AlCu (P-6m2), Ge substituting for Al, 1 in 18
functional: PBEsol
remark: doubtful: it includes the strain energy of another functional's geometry
substitution energy: 0.8 eV

S1 Se1 W1 (P3m1), As_Se (site 2 of 4), 1 in every 12 substituted
functional: SevenNet-0+D3(BJ) (machine-learned potential)
substitution energy: 0.9 eV

Al3 Mo3 Ti1 (R3), Zr_Ti, 1 in every 5 substituted
functional: LDA
substitution energy: 0.6 eV

ordered W0.5Mo0.5Se1.5Te0.5 (P3m1), Bi_Mo, 1 in every 4 substituted
functional: SCAN
remark: doubtful: it includes the strain energy of another functional's geometry
substitution energy: 4.8 eV